Simulation summary

We ran DFT (PBEsol) on Ta8Sn(100) surface (I4/mmm) (film thickness 19.6 Å) and found that its surface formation energy is 3.1 J/m^2.
When In3GaP2Sb2(11-20) surface (R3m) (film thickness 6.5 Å) is calculated with PET-MAD-S 1.6 (machine-learned potential), the surface formation energy is 0.6 J/m^2.
When Zr2PtGe2(100) surface (P4/mbm) (film thickness 13.1 Å) is calculated with optB88-vdW (remark: doubtful: it includes the strain energy of another functional's geometry), the surface formation energy is 1.6 J/m^2.
When Ti6NO(10-11) surface (P-31c) (film thickness 8.0 Å) is calculated with SevenNet-l3i5 (machine-learned potential), the surface formation energy is 1.2 J/m^2.
When Sc2Te3(10-10) surface (R-3) (film thickness 8.1 Å) is calculated with vdW-DF-cx (remark: doubtful: it includes the strain energy of another functional's geometry), the surface formation energy is 0.7 J/m^2.
When Ti6Ni2N(100) surface (C2/m) (film thickness 15.1 Å) is calculated with PET-OMat-S (machine-learned potential), the surface formation energy is 2.2 J/m^2.
When Rb2NiAs2(100) surface (Cmcm) (film thickness 13.5 Å) is calculated with BEEF-vdW (remark: doubtful: it includes the strain energy of another functional's geometry), the surface formation energy is 0.3 J/m^2.
When TiGaAl(001) surface (I4_1/amd) (film thickness 6.0 Å) is calculated with r2SCAN+SOC, the surface formation energy is 1.8 J/m^2.
We ran PET-OMAD-S (machine-learned potential) on BaZnBiSb(100) surface (I4/mmm) (film thickness 9.1 Å) and found that its surface formation energy is 0.4 J/m^2.
When NaCl-type SnSe(110) surface (film thickness 6.3 Å) is calculated with optB88-vdW, the surface formation energy is 0.6 J/m^2.
When ScHf4N4(001) surface (I4/m) (film thickness 4.5 Å) is calculated with r2SCAN+D3(BJ)-ATM+SOC (remark: doubtful: it includes the strain energy of another functional's geometry), the surface formation energy is 1.9 J/m^2.
We ran hybrid DFT (HSE06) on α-ThCl4(100) surface (film thickness 9.7 Å) and found that its surface formation energy is 0.1 J/m^2.
We ran DFT (r2SCAN) on MgCd4S2Te3(11-20) surface (R3m) (film thickness 4.4 Å) and found that its surface formation energy is 0.3 J/m^2.
We ran DFT (r2SCAN) on TaRuAu(100) surface (I4mm) (film thickness 13.2 Å) and found that its surface formation energy is 2.6 J/m^2.
We ran DFT-LDA on V2FeGa(110) surface (Ama2) (film thickness 9.3 Å) (remark: doubtful: it includes the strain energy of another functional's geometry) and found that its surface formation energy is 2.9 J/m^2.
We ran optPBE-vdW on Pt2Cu3(110) surface (P4_2/m) (film thickness 8.2 Å) (remark: doubtful: it includes the strain energy of another functional's geometry) and found that its surface formation energy is 1.8 J/m^2.